Simulation summary

Crystal & Space group & System & Functional & Electron affinity [eV] \\
\hline
KMo2O2Cl7 (010) surface & #15 & KCl3 termination above 2 Cl and O2Cl2, from the bulk band edges & r2SCAN+U+rVV10 & 4.45 \\
Sr2PtIrO6 (31-1) surface & #12 & O termination above O, O and Sr, from the bulk band edges & HSE06 & 4.39 \\
Cs2TaCl6 & Fm-3m & (331) surface, ending in 2 Cl over CsCl, from the bulk band edges & HSE06 & 3.58 \\
Y2Bi2O7 & P21 & (001) surface, ending in O over Bi, O and O, from the bulk band edges & r2SCAN & 3.88 \\
α-germanium nitride (11-20) surface & - & half a layer of N termination above Ge, from the bulk band edges & r2SCAN & 4.87 \\
IrV3O9 (10-1) surface & #15 & O termination above O, from the bulk band edges & HSE06 & 5.94 \\
Na4CoO4 (10-1) surface & #2 & Na termination above NaO, from the bulk band edges & r2SCAN+U & 2.29 \\
Ba3Zr2TiO9 (01-11) surface & #164 & Zr2TiO6 termination above Ba3O3, from the bulk band edges & HSE06 & 2.66 \\